Within r2SCAN meta-GGA, a (010) slab of Ag4Au3 (space group Immm) (t_film = 4.1 Å) (remark: doubtful) is found to have a work function of 4.7 eV.
Si_Al (5-fold site) in Al2Zn2Ca (space group Cmme) (substitution level 1/12) was studied in r2SCAN meta-GGA, where its lattice constant a equals 5.883 Å, its lattice constant b equals 5.895 Å, its lattice constant c equals 10.99 Å, its mean distance from the doped site to its 5 nearest neighbours equals 2.484 Å and its change in volume per atom equals -0.851 %.
A (10-10) slab of HfK2H6 (space group P-62m) (t_film = 10.9 Å) was studied in r2SCAN meta-GGA, where its electron affinity equals 0.3 eV.
Within DFT (PBEsol), As_P× (site 3 of 3) in Al3Ga3P5As (space group P2) (24-atom supercell, referenced to the pure elements) is found to have a defect formation energy of 0.3 eV.